When a surface Cu atom (bonded to 8 Cu, and to C of the adsorbate; 0.1 Å above the adsorbate-free surface's top heavy atom; one of 3 alike) beside intact adsorbed Ru(EtCp)2 on pristine copper (100) substrate (adsorbate coverage of 0.99 per nm²) is calculated with r²SCAN+rVV10 (remark: partly dissociated, with a bond stretched by over 18%), the min. Cu-Cu bond distance is 2.50 Å, the d_max(Cu–Cu) is 2.61 Å and the Cu–C(ads) bond length is 2.20 Å.